SevenNet-l3i5 (machine-learned potential) gives a Hf3BSe3(010) slab in P2_1/m (3.6 Å film) a specific surface energy of 1.04 J m⁻².

HSE06 gives an ordered NaCl0.8Br0.2(110) slab in C2/m (11.4 Å film) a specific surface energy of 0.37 J m⁻².

PBEsol gives an ordered Mg0.2Cd0.4Hg0.4Se(100) slab in I-4m2 (4.3 Å film) a specific surface energy of 0.26 J m⁻².

EAM (force field) predicts that the (11-20) surface of CoNiCu2 in R-3m (3.7 Å film) has a specific surface energy of 1.97 J m⁻².

EAM (force field) gives a Ta5Pd(010) slab in Cmmm (20.2 Å film) a specific surface energy of 2.20 J m⁻².

SevenNet-l3i5 (machine-learned potential) predicts that a Co2Ni8Zn(100) slab in C2/m (12.2 Å film) has a specific surface energy of 2.45 J m⁻².

PBEsol gives a MnPt2Sn4(0001) slab in R-3m (9.1 Å film) a specific surface energy of 0.68 J m⁻².

LDA gives a Ca2CdBi2(100) slab in Cmc2_1 (4.7 Å film) (remark: doubtful: it includes the strain energy of another functional's geometry) a specific surface energy of 0.77 J m⁻².

PBEsol predicts that a chalcopyrite LiAlTe2(110) slab (20.2 Å film) has a specific surface energy of 0.40 J m⁻².

PBEsol predicts that the (010) surface of Ba7Sb4O in C2/m (8.5 Å film) has a specific surface energy of 0.47 J m⁻².

HSE06 gives a Hf5MnRh4(110) slab in P4/mmm (9.0 Å film) (remark: doubtful: it includes the strain energy of another functional's geometry) a specific surface energy of 1.26 J m⁻².

HSE06 gives a CdBiS2Cl(110) slab in C2/m (11.3 Å film) a specific surface energy of 0.25 J m⁻².

r2SCAN+D3(BJ) gives a Fr2Zn2Te3(010) slab in C2/m (8.9 Å film) (remark: doubtful: the cells may differ in a second way, such as a distortion that only some of them made, so their differences needn't come from the stated change) a specific surface energy of 0.21 J m⁻².

HSE06 gives a Rh3Cu(100) slab in I4/mmm (7.5 Å film) (remark: doubtful: it includes the strain energy of another functional's geometry) a specific surface energy of 2.24 J m⁻².

LDA gives a Nb4Mo(110) slab in I4/m (10.3 Å film) (remark: doubtful: it includes the strain energy of another functional's geometry) a specific surface energy of 2.92 J m⁻².

PET-OMat-S (machine-learned potential) predicts that a LaInAl(11-20) slab in P-6m2 (11.9 Å film) has a specific surface energy of 0.87 J m⁻².

HSE06 predicts that a LaTi2Ga4(100) slab in I4/mmm (13.7 Å film) (remark: doubtful: it includes the strain energy of another functional's geometry) has a specific surface energy of 1.49 J m⁻².

PBEsol predicts that a Ti6BP2(10-10) slab in P-62m (5.6 Å film) has a specific surface energy of 2.53 J m⁻².

HSE06 gives an Ag2In(010) slab in Pnma (4.2 Å film) (remark: doubtful: it includes the strain energy of another functional's geometry) a specific surface energy of 0.69 J m⁻².

PBEsol predicts that an Ag2AsS3(010) slab in Imm2 (11.4 Å film) has a specific surface energy of 0.23 J m⁻².

PBEsol predicts that a Zr4MnRh3(110) slab in P4/mmm (11.4 Å film) has a specific surface energy of 1.85 J m⁻².

TM gives an Au4Ag3In2(001) slab in C2/m (8.4 Å film) (remark: doubtful: it includes the strain energy of another functional's geometry) a specific surface energy of 1.34 J m⁻².

r²SCAN gives a TlFeS2(100) slab in C2/m (5.0 Å film) (remark: doubtful) a specific surface energy of 0.04 J m⁻².

BLYP predicts that the (100) surface of WCrB in Immm (9.1 Å film) (remark: doubtful: it includes the strain energy of another functional's geometry) has a specific surface energy of 3.21 J m⁻².

PET-OMat-S (machine-learned potential) predicts that a BaIrP(001) slab in Cmce (11.5 Å film) has a specific surface energy of 1.13 J m⁻².

r²SCAN predicts that a La3PSe2(010) slab in C2/m (19.1 Å film) has a specific surface energy of 1.26 J m⁻².

PBEsol predicts that a Sc2RuZn4(100) slab in P4/nmm (13.4 Å film) has a specific surface energy of 1.66 J m⁻².

AM05 predicts that a Pt3Au(110) slab in Pmmm (4.6 Å film) (remark: doubtful: it includes the strain energy of another functional's geometry) has a specific surface energy of 1.91 J m⁻².

vdW-DF-cx predicts that the (101) surface of Rh2CuAl3 in P4/mmm (11.2 Å film) (remark: doubtful: it includes the strain energy of another functional's geometry) has a specific surface energy of 2.68 J m⁻².

PET-OMAD-S (machine-learned potential) predicts that a LiCaBi(001) slab in Pnma (12.6 Å film) has a specific surface energy of 0.67 J m⁻².

PET-OMAD-S (machine-learned potential) gives the (11-20) surface of Pb3Sn2Se5 in R-3m (6.4 Å film) a specific surface energy of 0.58 J m⁻².

HSE06 gives an YRh2Zn4(100) slab in P4_2/mnm (3.7 Å film) (remark: doubtful: it includes the strain energy of another functional's geometry) a specific surface energy of 1.36 J m⁻².